First-principles data

crystal & space group & system & theory & remark & total reaction energy per atom removed [eV] \\
\hline
bulk Y2O3 & Ia-3 & etch reaction 1/2 Y2O3(s) + 3 HCl(g) + CH3CN(g) → YCl3(CH3CN)(g) + 1.5 H2O(g) & HSE06-D3(BJ)//r²SCAN+rVV10 & only r2SCAN+rVV10 has a lab check's verdict & -0.12 \\
(111) surface of SrF$_2$ & - & reaction Sr* + 2 F* + PEt3(g) → Sr vacancy + SrF2(PEt3)(g) at a top Sr atom (originally bonded to 7 F), 1.29 nm² surface cell & rev-vdW-DF2//r²SCAN+rVV10 & not checked against measurements & 5.43 \\
fluorinated ($\bar{1}$11) surface of monoclinic HfO$_2$ with 18.3 F atoms per nm² & - & reaction Hf* + 4 F* + 3 Si(CH3)3(OCH3)(g) → Hf vacancy + HfF(OCH3)3(g) + 3 SiF(CH3)3(g) at a top Hf atom (originally bonded to 6 F; already out on the surface, 6.3 Å from its lattice site), restructured surface, 1.31 nm² supercell & r²SCAN+rVV10 & this method missed its lab check on which materials etch; the surface has many rebuilt forms, and lower ones may exist; the surface is metastable, as it has a lower form & 2.27 \\
HfF$_4$ in its bulk form & C2/c & etch reaction HfF4(s) + 2 NH3(g) → HfF2(NH2)2(g) + 2 HF(g) & RPBE//r²SCAN+rVV10 & only r2SCAN+rVV10 has a lab check's verdict & 2.89 \\
five-coordinate site of α-AlF$_3$(01$\bar{1}$2) & - & reaction Al* + 3 F* + 3 CH3SH(g) → Al vacancy + Al(SCH3)3(g) + 3 HF(g) at a top Al atom (originally bonded to 5 F), 1.92 nm² surface cell & RPBE//r²SCAN+rVV10 & r2SCAN+rVV10 missed its lab check on which materials etch & 5.46 \\
CuCl in its bulk form & F-43m & etch reaction CuCl(s) + Hdmae(g) → Cu(dmae)(g) + HCl(g) (dmae = 2-dimethylaminoethoxide) & r²SCAN+rVV10 & - & 3.42 \\
amorphous HfOF$_2$ (a-HfOF$_2$) & - & reaction Hf* + 4 F* + 4 HBr(g) → Hf vacancy + HfBr4(g) + 4 HF(g) at a top Hf atom (originally bonded to 6 F), 1.39 nm² surface cell & ωB97M-V//r²SCAN+rVV10 & r2SCAN+rVV10 missed its lab check on which materials etch; one site of one small amorphous model & 3.83 \\
GaF$_3$(01$\bar{1}$2) with one added GaF$_3$ unit & - & reaction Ga* + 3 F* + 2 NH3(g) → GaF3(NH3)2(g) at the added Ga atom (originally bonded to 6 F), 2.01 nm² surface cell & HSE06-D3(BJ)//r²SCAN+rVV10 & not checked against measurements & -0.09 \\
(101) surface of ZnF$_2$ & - & reaction Zn* + 2 F* + Hhfac(g) → Zn vacancy + ZnF(hfac)(g) + HF(g) at a top Zn atom (originally bonded to 5 F), 1.32 nm² surface cell & HSE06-D3(BJ)//r²SCAN+rVV10 & r2SCAN+rVV10 missed its lab check on which materials etch & 2.96 \\
(10$\bar{1}$0) surface of LaCl$_3$ & - & reaction La* + 3 Cl* + 3 HBr(g) → La vacancy + LaBr3(g) + 3 HCl(g) at a top La atom (originally bonded to 8 Cl), 1.96 nm² surface cell & HSE06-D3(BJ)//r²SCAN+rVV10 & r2SCAN+rVV10 missed its lab check on which materials etch & 4.88 \\
YF3(010) with one added YF3 unit & - & reaction Y* + 3 F* + SiCl4(g) → YF2Cl(g) + SiFCl3(g) at the added Y atom (originally bonded to 6 F), 1.66 nm² cell & rev-vdW-DF2//r²SCAN+rVV10 & r2SCAN+rVV10 missed its lab check on which materials etch & 2.59 \\
fluorinated anatase TiO$_2$(101) at an F density of 10.3 per nm² & - & reaction Ti* + 4 F* + 2 HNMe2(g) → Ti vacancy + TiF2(NMe2)2(g) + 2 HF(g) at a top Ti atom (originally bonded to 4 O and 2 F), 1.16 nm² surface cell & r²SCAN+rVV10 & this method missed its lab check on which materials etch & 5.38 \\
(111) surface of BaF$_2$ & - & reaction Ba* + 2 F* + 2 H2(g) → Ba vacancy + BaH2(g) + 2 HF(g) at a top Ba atom (originally bonded to 7 F), 1.48 nm² surface cell & HSE06-D3(BJ)//r²SCAN+rVV10 & r2SCAN+rVV10 missed its lab check on which materials etch & 10.40 \\
amorphous ZrF$_4$ (a-ZrF$_4$) & - & reaction Zr* + 4 F* + SiBr4(g) → Zr vacancy + ZrF3Br(g) + SiFBr3(g) at a top Zr atom (originally bonded to 6 F), 1.39 nm² surface cell & ωB97M-V//r²SCAN+rVV10 & r2SCAN+rVV10 missed its lab check on which materials etch; one site of one small amorphous model & 2.65 \\
LiF in its bulk form & Fm-3m & etch reaction LiF(s) + CF3COOH(g) → Li(CF3COO)(g) + HF(g) & r²SCAN+rVV10 & - & 2.37 \\
bare β-Ga2O3(010) & - & reaction Ga* + 3 HCl(g) + THF(g) → Ga vacancy holding 3 H + GaCl3(THF)(g) at a top Ga atom (originally bonded to 3 O), 1.37 nm² cell & ωB97M-V//r²SCAN+rVV10 & not checked against measurements; the surface is metastable, as it has a lower form & -5.16 \\